PET-OMAD-S+D3(BJ) (machine-learned potential) gives a freestanding sheet of Sn2HfS6 (P-31m, #162) (3-layer) a cleavage energy of 0.53 J m-2. rVV10 predicts that a freestanding sheet of ScLiI4 (C2/m, #12) (4-layer) has a cleavage energy of 0.28 J m-2. r2SCAN+D3(BJ) predicts that a freestanding sheet of SnGeSe4 (P2/m, #10) (2-layer) has a cleavage energy of 0.32 J m-2. r2SCAN+D3(BJ) predicts that a sheet of Sc2PTe2 (R-3m) (2 layers) has a cleavage energy of 0.42 J m-2. r2SCAN+D3(BJ) predicts that a freestanding sheet of BSe (R3m, #160) (4-layer) has a cleavage energy of 0.31 J m-2. MACE-MPA-0+D3(BJ) (machine-learned potential) predicts that a freestanding sheet of Pb2MgI6 (C2/m, #12) (3-layer) has a cleavage energy of 0.19 J m-2. rVV10 predicts that a freestanding sheet of ScSbSe2Te (Cm, #8) (1L nanosheet) has a cleavage energy of 0.38 J m-2. rVV10 gives a freestanding sheet of TiTa2HfSe8 (Cm, #8) (2-layer) a cleavage energy of 0.48 J m-2. PET-OMat-S+D3(BJ) (machine-learned potential) predicts that a freestanding sheet of InAuTe2 (Pccm, #49) (1L nanosheet) has a cleavage energy of 0.42 J m-2. r2SCAN+D3(BJ) gives a freestanding sheet of W2TaS3Se3 (Cm, #8) (2-layer) a cleavage energy of 0.52 J m-2. DFT-LDA predicts that a freestanding sheet of MnS6F2 (C2/m, #12) (1L nanosheet) (remark: not the ground state) has a cleavage energy of 0.42 J m-2. rVV10 predicts that a freestanding sheet of TiZr3Te8 (R-3m, #166) (2-layer) has a cleavage energy of 0.40 J m-2. PET-MAD-S 1.6+D3(BJ) (machine-learned potential) gives a sheet of CaPS3 (C2/m) (2 layers) a cleavage energy of 0.24 J m-2. vdW-DF2 predicts that a freestanding sheet of SiP (R-3m, #166) (2-layer) has a cleavage energy of 0.35 J m-2. HSE06+D3 gives a freestanding sheet of Li2TeCl6 (P-31m, #162) (1L nanosheet) a cleavage energy of 0.14 J m-2. optPBE-vdW predicts that a sheet of TaSnSSe3 (Pm) (2 layers) has a cleavage energy of 0.33 J m-2.